Computed values

r2SCAN+rVV10 run on TaTcTe4 in bilayer form (remark: this method failed a lab check: work of separation) finished: work of adhesion (W_ad) = 0.353 J m⁻²
r2SCAN meta-GGA run on Ir2Si in contact with Si(001), with segregated P finished: interfacial energy γ = -0.12 J m⁻²
r2SCAN meta-GGA run on HfZn2 in contact with Si(111) finished: interfacial energy γ = 0.50 J m⁻²
r2SCAN+rVV10 run on cubic ScNi2(110)/cubic Si(110) junction (remark: this method failed a lab check: work of separation) finished: ideal work of separation (W_sep) = 4.13 J m⁻²